Calculated properties

* cesium gallium fluoride CsGa3F9 [P6/mmm]: r2SCAN, from the Fermi surface direction-averaged plasma frequency 2.34 eV
* Ba2PbSbO6 (10-11) [R-3]: DFT-r2SCAN specific surface energy 0.5 J m⁻²
* Ni3GeO6 [R-3]: r2SCAN+U volume per atom 9 Å^3/atom
* lithium copper zinc germanide Li3CuZn2Ge2 [P-4m2]: r2SCAN, with independent particles thin-film extinction coefficient (k) at λ = 365 nm 3.80, real part of the film's complex refractive index at 365 nm 2.34
* BaSrPH [P21/c]: DFT-r2SCAN electronic dielectric permittivity ε_el (r2SCAN meta-GGA) 6.55
* Sc5Ni2Au3Sn3Bi2 [Imm2]: DFT-HSE06 net magnetization 0.0 μ_B/atom
* Pt2Mo-type MoNi2: DFT-r2SCAN calculated E_g 0.0 eV
* magnesium cobalt oxide MgCo2O4 [P4122]: DFT-r2SCAN phonon mean free path at which the normalized cumulative κ_L reaches 0.5 (BTE with r2SCAN, T = 300 K) 154.1 nm, four-phonon contribution to the total scattering rate of heat-carrying phonons at room temperature (BTE, r2SCAN) 3.3 %, ratio of lattice thermal conductivity to coefficient of linear thermal expansion at room temperature (r2SCAN) 5.20 MW/m
* GeSbPSe [R3m]: r2SCAN+rVV10 shear modulus μ 24 GPa, modulus of elasticity 58 GPa
* Ga3GeCN3 [Pmn21]: DFT-r2SCAN bulk elastic modulus 190 GPa
* magnesium tungsten molybdenum nitride Mg2WMoN4 [P-6m2]: DFT-r2SCAN shear modulus μ 208 GPa, modulus of elasticity 498 GPa
* Sr3PbSe2S2 [P4/mmm]: r2SCAN+rVV10 bulk elastic modulus 52 GPa
* Pd-Ag-Zn compound Pd2AgZn [P4/mmm], (001) surface: DFT-r2SCAN specific surface energy 1.3 J m⁻²
* lanthanum manganese oxide LaMnO3 [Pnma]: r2SCAN, from the optical spectrum intraband plasma energy ħω_p 2.85 eV
* potassium lithium nickel oxide K7LiNi4O8 [P1], temperature: 300: Boltzmann equation in PET-OMat, on a structure that the potential relaxed and DFT didn't mean ratio of phonon linewidth to phonon frequency at room temperature from the Boltzmann equation with MLIP force constants 23.13 %
* Y-Mn-Ga compound Y4MnGa12 [Im-3m]: DFT-r2SCAN formation enthalpy -0.6 eV/atom
* VS [P63/mmc]: DFT-r2SCAN mass density 4.40 g cm⁻³, formation energy with respect to competing phases -101 meV/atom, cohesive energy (E_coh) 5.13 eV/atom; vs experiment: density = 4.89 g/cm³ (hexagonal, theoretical density)
* Cd-In compound CdIn [R-3m]: DFT-r2SCAN principal plasma energy ratio ħω_p,mid/ħω_p,max 1, flat-surface absorptance averaged over the solar spectrum 8 %, T_vis (daylight, 10 nm thick film) 17 %, −Re(ε)/Im(ε) at a wavelength of 633 nm 3.53, reflectance (633 nm) 92 %, difference in %R between polarizations (λ = 633 nm) 5 points
* Ca2CuNi2V3O12 [P21/c]: r2SCAN+U volume per atom 13 Å^3/atom
* SiAs [P63/mmc], temperature: 300: Boltzmann equation in PET-MAD, on a structure that the potential relaxed and DFT didn't mean phonon thermal conductivity κ_ph at room temperature from the Peierls-Boltzmann equation with a learned interatomic potential 93.10 W/(m·K), BTE-calculated κ_latt in the direction of easiest heat flow at room temperature (ML interatomic potential) 135.72 W/(m·K), phonon thermal conductivity κ_ph in the direction where it is lowest, from the Boltzmann equation with an ML potential at room temperature 7.85 W/(m·K), ratio of κ_L along the most conductive direction to that along the least conductive at room temperature (Boltzmann transport, ML interatomic potential) 17.29, κ_L,avg (300 K, isotopically pure, BTE, MLIP) 94.50 W/(m·K), mean ratio of phonon linewidth to phonon frequency at room temperature from the Boltzmann equation with MLIP force constants 0.22 %
* zirconium tantalum carbide ZrTaC2 [R-3m]: DFT-r2SCAN bulk elastic modulus 284 GPa
* mercury cadmium zinc antimonide HgCd2ZnSb4 [Pc]: DFT-HSE06 volume per atom 28 Å^3/atom
* BeSiSe3 [Cc]: r2SCAN+rVV10 shear modulus μ 33 GPa, modulus of elasticity 79 GPa
* silver scandium selenide AgScSe2 [Fd-3m], carriers: holes, per-atom: 0.05: DFT-r2SCAN r2SCAN superconducting transition temperature at a doping of 0.05 holes per atom 1.9 K, r2SCAN superconducting transition temperature from anisotropic theory with 0.05 holes per atom 1.9 K, EPC constant λ at a p-type doping level of 0.05 holes/atom (r2SCAN) 0.68, ω_log (r2SCAN, 0.05 holes/atom) 6.0 meV
* rhodium indium germanide Rh3In3Ge4 [Im-3m], (110) surface: DFT-r2SCAN specific surface energy 1.1 J m⁻²
* TaNbO5 [P-1]: DFT-r2SCAN (remark: with a line 85% as strong at 160 cm⁻¹) position of the strongest Raman peak between 120 and 400 cm⁻¹ 243 cm^-1
* GeF2 (013) [P212121]: r2SCAN+D4 (remark: perhaps lowered by a distortion) specific surface energy 0.2 J m⁻²
* hafnium titanium niobium nitride Hf2Ti3NbN6 [C2/m]: DFT-r2SCAN bulk elastic modulus 284 GPa
* radium technetium oxide RaTcO3 [R-3m]: DFT-r2SCAN maximum on-site magnetic moment 1.42 Bohr magnetons, net magnetization 0.00 T
* HfW2O8 [P-3m1]: optB86b-vdW net magnetization 0.0 μ_B/atom
* gallium vanadium oxide GaVO4 [P2/c]: HSEsol formation enthalpy -2.3 eV/atom
* La-Rh-Be compound LaRh2Be3 [P6/mmm]: DFT (LDA) volume per atom 14 Å^3/atom